Relaxed structures from a DFT study of cyclo[CCHCHCHCH] adsorbed on Sc/Si-terminated ScSi(010) (axes c < a < b)

They can include metastable forms and reference structures, such as a clean host or a free molecule. Learned potentials proposed many of the starting structures, and made any amorphous part.

A slab (C5H4Sc32Si32), relaxed in rev-vdW-DF2 with the first 32 atoms held:
73
Lattice="10.8048 0 0 -0.896 10.7675 0 0 0 25" pbc="T T F"
Sc 0.619 0.673 6
Sc 6.022 0.673 6
Sc 3.096 3.365 6
Sc 8.499 3.365 6
Sc 0.171 6.057 6
Sc 5.574 6.057 6
Sc 2.648 8.749 6
Sc 8.051 8.749 6
Si 3.321 0.673 6.562
Si 8.723 0.673 6.562
Si 0.395 3.365 6.562
Si 5.798 3.365 6.562
Si 2.873 6.057 6.562
Si 8.275 6.057 6.562
Si -0.053 8.749 6.562
Si 5.35 8.749 6.562
Si 4.559 2.019 8.182
Si 9.961 2.019 8.182
Si 1.634 4.711 8.182
Si 7.036 4.711 8.182
Si 4.111 7.403 8.182
Si 9.514 7.403 8.182
Si 1.186 10.095 8.182
Si 6.588 10.095 8.182
Sc 1.858 2.019 8.744
Sc 7.26 2.019 8.744
Sc 4.335 4.711 8.744
Sc 9.738 4.711 8.744
Sc 1.41 7.403 8.744
Sc 6.812 7.403 8.744
Sc 3.887 10.095 8.744
Sc 9.289 10.095 8.744
Sc 4.562 2.01 10.919
Sc 7.039 4.712 10.934
Sc 9.505 7.405 10.919
Sc 1.187 10.097 10.934
Sc 6.587 10.093 10.939
Sc 9.966 2.024 10.955
Sc 1.631 4.708 10.957
Sc 4.104 7.395 10.956
Si 1.848 2.014 11.508
Si 7.273 2.022 11.502
Si 4.335 4.713 11.491
Si 9.734 4.701 11.508
Si 1.412 7.403 11.492
Si 6.799 7.398 11.506
Si 3.884 10.082 11.506
Si 9.292 10.107 11.502
Si 3.135 3.343 13.049
Si 0.146 6.093 13.049
Si 0.619 0.689 13.157
Si 6.028 0.667 13.161
Si 8.515 3.366 13.158
Si 5.543 6.049 13.173
Si 2.643 8.718 13.173
Si 8.044 8.754 13.161
Sc 3.326 0.668 13.577
Sc 8.729 0.679 13.601
Sc 5.805 3.355 13.565
Sc 8.269 6.062 13.577
Sc 5.345 8.744 13.595
Sc -0.063 8.755 13.565
Sc 2.76 5.934 13.855
Sc 0.476 3.452 13.959
C 1.691 4.774 15.57
H 2.936 2.92 15.861
C 1.96 3.399 15.935
C 0.299 4.925 15.936
H -0.261 5.858 15.861
C 0.791 2.745 16.394
C -0.254 3.706 16.394
H 0.71 1.708 16.718
H 9.524 3.538 16.718

A slab (C5H4Sc32Si32), relaxed in rev-vdW-DF2 with the first 32 atoms held:
73
Lattice="10.8048 0 0 -0.896 10.7675 0 0 0 25" pbc="T T F"
Sc 0.619 0.673 6
Sc 6.022 0.673 6
Sc 3.096 3.365 6
Sc 8.499 3.365 6
Sc 0.171 6.057 6
Sc 5.574 6.057 6
Sc 2.648 8.749 6
Sc 8.051 8.749 6
Si 3.321 0.673 6.562
Si 8.723 0.673 6.562
Si 0.395 3.365 6.562
Si 5.798 3.365 6.562
Si 2.873 6.057 6.562
Si 8.275 6.057 6.562
Si -0.053 8.749 6.562
Si 5.35 8.749 6.562
Si 4.559 2.019 8.182
Si 9.961 2.019 8.182
Si 1.634 4.711 8.182
Si 7.036 4.711 8.182
Si 4.111 7.403 8.182
Si 9.514 7.403 8.182
Si 1.186 10.095 8.182
Si 6.588 10.095 8.182
Sc 1.858 2.019 8.744
Sc 7.26 2.019 8.744
Sc 4.335 4.711 8.744
Sc 9.738 4.711 8.744
Sc 1.41 7.403 8.744
Sc 6.812 7.403 8.744
Sc 3.887 10.095 8.744
Sc 9.289 10.095 8.744
Sc 4.566 2.028 10.943
Sc 9.952 2.016 10.927
Sc 1.637 4.723 10.925
Sc 7.071 4.709 10.944
Sc 4.111 7.441 10.936
Sc 9.52 7.37 10.944
Sc 1.179 10.089 10.944
Sc 6.553 10.093 10.936
Si 4.353 4.74 11.434
Si 9.265 10.077 11.437
Si 1.854 2.023 11.531
Si 7.258 2.019 11.521
Si 1.412 7.407 11.521
Si 6.815 7.401 11.491
Si 3.86 10.121 11.55
Si 9.767 4.685 11.552
Si 0.553 0.623 13.02
Si 3.143 3.438 13.012
Si 5.578 6.051 13.146
Si 8.058 8.746 13.145
Si 6.004 0.676 13.181
Si 8.533 3.351 13.2
Si 0.19 6.026 13.199
Si 2.646 8.769 13.183
Sc 8.718 0.655 13.565
Sc 5.785 3.367 13.592
Sc 2.892 6.064 13.565
Sc 8.272 6.061 13.589
Sc 5.36 8.741 13.584
Sc -0.055 8.761 13.591
Sc 3.23 0.764 13.91
Sc 0.547 3.233 13.85
C 1.856 2.062 15.46
H 0.749 0.126 15.786
C 3.23 2.319 15.841
H 3.716 3.295 15.771
C 1.691 0.677 15.851
C 3.865 1.157 16.349
C 2.896 0.123 16.355
H 4.893 1.075 16.698
H 2.151 9.872 16.71

A slab (C5H4Sc32Si32), relaxed in rev-vdW-DF2 with the first 32 atoms held:
73
Lattice="10.8048 0 0 -0.896 10.7675 0 0 0 25" pbc="T T F"
Sc 0.619 0.673 6
Sc 6.022 0.673 6
Sc 3.096 3.365 6
Sc 8.499 3.365 6
Sc 0.171 6.057 6
Sc 5.574 6.057 6
Sc 2.648 8.749 6
Sc 8.051 8.749 6
Si 3.321 0.673 6.562
Si 8.723 0.673 6.562
Si 0.395 3.365 6.562
Si 5.798 3.365 6.562
Si 2.873 6.057 6.562
Si 8.275 6.057 6.562
Si -0.053 8.749 6.562
Si 5.35 8.749 6.562
Si 4.559 2.019 8.182
Si 9.961 2.019 8.182
Si 1.634 4.711 8.182
Si 7.036 4.711 8.182
Si 4.111 7.403 8.182
Si 9.514 7.403 8.182
Si 1.186 10.095 8.182
Si 6.588 10.095 8.182
Sc 1.858 2.019 8.744
Sc 7.26 2.019 8.744
Sc 4.335 4.711 8.744
Sc 9.738 4.711 8.744
Sc 1.41 7.403 8.744
Sc 6.812 7.403 8.744
Sc 3.887 10.095 8.744
Sc 9.289 10.095 8.744
Sc 4.547 2.03 10.947
Sc 9.965 1.998 10.942
Sc 1.642 4.704 10.909
Sc 7.016 4.71 10.944
Sc 4.132 7.402 10.943
Sc 9.508 7.41 10.922
Sc 1.185 10.121 10.947
Sc 6.603 10.082 10.945
Si 9.723 4.685 11.436
Si 1.845 2.033 11.538
Si 7.261 2.017 11.488
Si 4.328 4.724 11.538
Si 1.429 7.428 11.47
Si 6.825 7.389 11.538
Si 3.89 10.096 11.487
Si 9.304 10.091 11.544
Si 0.163 6.04 12.896
Si 8.499 3.36 13.124
Si 2.661 8.759 13.125
Si 0.618 0.693 13.202
Si 6.022 0.672 13.157
Si 3.089 3.373 13.176
Si 5.577 6.056 13.211
Si 8.063 8.741 13.172
Sc 3.328 0.67 13.595
Sc 8.715 0.678 13.591
Sc 5.804 3.358 13.587
Sc 5.348 8.756 13.589
Sc 0.376 3.494 13.706
Sc 8.412 6.035 13.687
Sc 2.75 6.059 13.677
Sc -0.023 8.653 13.803
C 0.106 7.307 15.616
C 1.245 6.445 15.765
C 9.792 6.421 15.796
H 2.274 6.824 15.901
C 0.846 5.085 15.98
C 10.231 5.072 15.991
H 8.76 6.771 15.973
H 9.612 4.224 16.293
H 1.484 4.262 16.317

A slab (C5H4Sc32Si32), relaxed in rev-vdW-DF2 with the first 32 atoms held:
73
Lattice="10.8048 0 0 -0.896 10.7675 0 0 0 25" pbc="T T F"
Sc 0.619 0.673 6
Sc 6.022 0.673 6
Sc 3.096 3.365 6
Sc 8.499 3.365 6
Sc 0.171 6.057 6
Sc 5.574 6.057 6
Sc 2.648 8.749 6
Sc 8.051 8.749 6
Si 3.321 0.673 6.562
Si 8.723 0.673 6.562
Si 0.395 3.365 6.562
Si 5.798 3.365 6.562
Si 2.873 6.057 6.562
Si 8.275 6.057 6.562
Si -0.053 8.749 6.562
Si 5.35 8.749 6.562
Si 4.559 2.019 8.182
Si 9.961 2.019 8.182
Si 1.634 4.711 8.182
Si 7.036 4.711 8.182
Si 4.111 7.403 8.182
Si 9.514 7.403 8.182
Si 1.186 10.095 8.182
Si 6.588 10.095 8.182
Sc 1.858 2.019 8.744
Sc 7.26 2.019 8.744
Sc 4.335 4.711 8.744
Sc 9.738 4.711 8.744
Sc 1.41 7.403 8.744
Sc 6.812 7.403 8.744
Sc 3.887 10.095 8.744
Sc 9.289 10.095 8.744
Sc 4.586 2.021 10.947
Sc 9.954 2.028 10.908
Sc 1.632 4.733 10.943
Sc 7.049 4.702 10.947
Sc 4.098 7.418 10.945
Sc 9.515 7.385 10.945
Sc 1.194 10.091 10.922
Sc 6.568 10.098 10.942
Si 9.265 10.08 11.437
Si 1.882 2.042 11.47
Si 7.275 2.008 11.537
Si 4.337 4.715 11.486
Si 9.752 4.706 11.538
Si 1.396 7.416 11.539
Si 6.81 7.404 11.488
Si 3.882 10.11 11.544
Si 0.604 0.665 12.896
Si 3.107 3.379 13.124
Si 8.046 8.75 13.125
Si 6.043 0.675 13.202
Si 8.507 3.36 13.175
Si 0.171 6.062 13.211
Si 5.573 6.059 13.157
Si 2.64 8.761 13.173
Sc 5.794 3.373 13.595
Sc 2.88 6.056 13.589
Sc 8.268 6.065 13.587
Sc 5.356 8.743 13.591
Sc 8.854 0.668 13.706
Sc 0.408 3.245 13.678
Sc -0.085 8.886 13.686
Sc 3.224 0.695 13.802
C 1.873 0.711 15.615
C 0.94 1.793 15.76
C 0.165 10.306 15.8
H 1.253 2.845 15.889
C 10.413 1.308 15.977
H 0.58 9.299 15.981
C 9.596 10.659 15.993
H 9.551 1.894 16.311
H 8.789 9.987 16.298
